Computed values

intermetallic TaW2Au in P4/nmm, No. 129
functional: r²SCAN
magnetic moment: 0.0 μB/atom

Ta7MoN8 (tantalum molybdenum nitride) in P-6m2, No. 187
functional: r²SCAN
shear modulus: 253 GPa
Young's modulus: 615 GPa